First-principles data

Crystal; Space group; Theory; Remark; Formation energy [eV/atom]
tetragonal Ta2MoO6; P4_2/mnm, No. 136; LDA; doubtful: it includes the strain energy of another functional's geometry; -2.80
cubic ordered BaSrSi0.25Ge0.75; P-43m, No. 215; PET-MAD-S 1.6 (machine-learned potential); -; -0.60